First-principles data

Calculations on Al substituting for Si (site 2 of 7) in Si7C6Ge (Cm) (7.14% Al) with optB88-vdW yield a density of states within about 0.4 eV of the Fermi level of 0.021 states/eV per atom.
Calculations on ordered Sn0.5Ge0.3Si0.2 (Cm) with PW91 yield a density of states within about 0.4 eV of the Fermi level of 0.094 states/eV per atom.
With DFT-LDA, we obtain for Ni2B (I4/mcm) a density of states within about 0.4 eV of the Fermi level of 0.585 states/eV per atom.
With GGA-PBEsol, we obtain for Au substituting for Pd (site 2 of 3) in Y3Pd4 (R-3) (12.5% Au) a density of states within about 0.4 eV of the Fermi level of 0.565 states/eV per atom.
Calculations on a neutral Ti vacancy in TiZnGa2 (P4/mmm) (32-atom cell) with GGA-PBEsol yield a density of states within about 0.4 eV of the Fermi level of 0.368 states/eV per atom.
Calculations on 4H hexagonal Ag with LAK yield a density of states within about 0.4 eV of the Fermi level of 0.271 states/eV per atom.
With rVV10, we obtain for a neutral Te vacancy (next to 3 Sb and 3 Sc) in ScGeSbTe4 (R3m) (28-atom cell) (remark: doubtful) a density of states within about 0.4 eV of the Fermi level of 0.299 states/eV per atom.
With optB88-vdW, we obtain for RhPt (R-3m) a density of states within about 0.4 eV of the Fermi level of 1.557 states/eV per atom.
Calculations on B2 TaW with GGA-PBEsol yield a density of states within about 0.4 eV of the Fermi level of 0.677 states/eV per atom, a Drude plasma energy (mean over directions) of 8.219 eV, a resistivity times mean free path, ρλ (mean over directions) of 6.104 10⁻¹⁶ Ω m² and an energy of mixing from W and Ta in the Im-3m structure of -99.53 meV/atom.
With r²SCAN, we obtain for S_Bi in Ca3TiCBi2 (P-6m2) (sublattice concentration 1/8) a density of states within about 0.4 eV of the Fermi level of 0.515 states/eV per atom.
With optB86b-vdW, we obtain for V3Bi2 (R-3m) a density of states within about 0.4 eV of the Fermi level of 0.939 states/eV per atom.
Calculations on Lu8Te (P-62m) with GGA-PBE yield a density of states within about 0.4 eV of the Fermi level of 1.046 states/eV per atom.
With GGA-PBE, we obtain for a neutral Pt-on-Te antisite in PtTe (R-3m) (28-atom cell) a density of states within about 0.4 eV of the Fermi level of 0.488 states/eV per atom.
Calculations on Ti2TaNi3Ge3 (Amm2) with r²SCAN yield a density of states within about 0.4 eV of the Fermi level of 0.579 states/eV per atom.
Calculations on Ni_i^0 in 1T-NiTe2 (P-3m1) (27-atom simulation cell) with GGA-PBEsol yield a density of states within about 0.4 eV of the Fermi level of 0.560 states/eV per atom.
With r2SCAN+SOC, we obtain for Au substituting for Ir (site 2 of 2) in VIr3 (I4/mmm) (1 in 24) a density of states within about 0.4 eV of the Fermi level of 0.731 states/eV per atom.
With r²SCAN, we obtain for Va_Cu^0 (4-fold site) in SrCu2Sb2 (P4/nmm) (30-atom simulation cell) a density of states within about 0.4 eV of the Fermi level of 0.304 states/eV per atom.
Calculations on thiospinel CuCo2S4 with GGA-PBE yield a density of states within about 0.4 eV of the Fermi level of 0.483 states/eV per atom.
Calculations on C_N (site 4 of 4) in TaMoN2 (P3m1) (doped with 25% carbon) with r²SCAN (remark: doubtful: the average over energy may be far from the value at the Fermi level itself, and can even change the other way) yield a density of states within about 0.4 eV of the Fermi level of 0.362 states/eV per atom.
Calculations on ordered Hf0.25Zr0.75C (I4/mmm) with PBE+rVV10L yield a density of states within about 0.4 eV of the Fermi level of 0.157 states/eV per atom.
Calculations on H_i^0 in Nb2CAs MAX phase (P6_3/mmc) (32-atom simulation cell) with r²SCAN yield a density of states within about 0.4 eV of the Fermi level of 0.334 states/eV per atom.
Calculations on Te substituting for Sb in Ga3PAsSb (P3m1) (1 in 4) with GGA-PBEsol yield a density of states within about 0.4 eV of the Fermi level of 0.150 states/eV per atom.
With RPBE, we obtain for Va_Y^0 in YGa2 (P6/mmm) (24-atom simulation cell) a density of states within about 0.4 eV of the Fermi level of 0.472 states/eV per atom.
Calculations on a neutral S vacancy in GeSSe (P-3m1) (54-atom cell) with r2SCAN+D3(BJ) yield a density of states within about 0.4 eV of the Fermi level of 0.204 states/eV per atom.